{"formula": "dissociative ionization of gaseous Sc(SH)2 by electron impact to give Sc(SH) + SH⁺ + 2 e⁻", "xc": "CCSD(T)//ωB97X-D3(BJ)", "remark": "not checked against measurements; a ground state's spin is unsure", "minimum energy thermochemically required for the reaction at 0 K [eV]": 14.18}
{"formula": "gas-phase dissociative ionization e⁻ + Ta(NEt2)2 → Ta(NEt2) + NEt2⁺ (rearranged) + 2 e⁻", "xc": "PBE0-D3(BJ)//ωB97X-D3(BJ)", "remark": "not checked against measurements", "minimum energy thermochemically required for the reaction at 0 K [eV]": 9.07}
{"formula": "gas-phase dissociative electron attachment e⁻ + SnMe3I → SnMe2I⁻ + CH3", "xc": "ωB97M-V//ωB97X-D3(BJ)", "remark": "not checked against measurements", "minimum energy thermochemically required for the reaction at 0 K [eV]": 0.45}
{"formula": "the gas-phase dissociative electron attachment e⁻ + HfEtCl3 → HfEtCl2 + Cl⁻", "xc": "PBE0-D3(BJ)//ωB97X-D3(BJ)", "remark": "not checked against measurements", "minimum energy thermochemically required for the reaction at 0 K [eV]": 1.87}